First-principles data

With HSE06 on r²SCAN geometries, we obtain for an O atom (bonded to 2 In and 2 Zn at 1.99 to 2.25 Å) in low-density a-InGaZnO₄ model with ρ = 5.24 g·cm⁻³ (defect-free, quenched sample 5) (remark: such values missed their lab check; a learned potential made the glass) a nuclear quadrupole coupling constant C_Q of ¹⁷O of -1.96 MHz.